- bare Ru(0001), full inhibitor layer of chlorotrimethylsilane (bound by SiMe3Cl → SiC3H8Cl* + ½ H2), 1.57 nm² cell, 1.9 molecules per nm²: RPBE//r²SCAN+rVV10 (remark: r2SCAN+rVV10 missed its lab check on layers' densities and losses; a denser layer of further products may form; a molecule has in effect broken; another form might fill its gaps; other bonds change too) reaction energy of putting back the most weakly held molecule 1.97 eV